Computed values

According to PBEsol, NaPtB in Pbam has an energy of formation of -0.30 eV per atom. According to r2SCAN, CuBeGe3As5 in P1 has an energy of formation of -0.13 eV per atom. According to PBEsol, La2Ni2Br in Ama2 has an energy of formation of -0.82 eV per atom. At the r2SCAN+rVV10 level, Ba2ZnCl6 in I4/mmm shows an energy of formation of -2.44 eV per atom.